Calculated properties

At the r2SCAN+rVV10 level, calcite-type GaBO₃ shows an energy required to separate the solid into free neutral atoms of 5.98 eV per atom.
At the HSE06+D3 level, Cr₂O₃ (R3̄c) shows a static relative permittivity of 10. When it is measured, the static permittivity is 12 (corundum, at about 2 MHz).
According to PBE+D3, Cu3Au-type PdAu₃ has a lattice parameter a of 4.045 angstrom.
At the HSE06+D3 level, KBH₄ (P4₂/nmc) shows a formation energy per atom of -0.5 eV per atom. Experiment gives KBH4 (Fm-3m) a formation enthalpy of -229 kJ/mol.